First-principles data

Task: estimate the r2SCAN ΔSCF on r2SCAN+rVV10 geometries result for a surface Ru atom (bonded to H and 9 Ru, and to C and Si of the adsorbate; 0.1 Å above the adsorbate-free surface's top heavy atom) beside reacted SiMe3Cl (split into C3H9Si (on Ru) and Cl (on Ru)) on bare Ru(0001) (coverage 0.99 per nm²) (remark: its lab check passed, but had no case like this; other products may be lower).
Answer: Ru 3d5/2 binding energy (referenced to the Fermi level, calibrated to one measured line) 279.69 eV, Ru 3d5/2 core-level shift with respect to the substrate line -0.31 eV, Ru 3d5/2 XPS shift due to initial-state effects, measured from the substrate's own peak -0.26 eV and final-state contribution to the Ru 3d5/2 core-level shift relative to the substrate peak -0.05 eV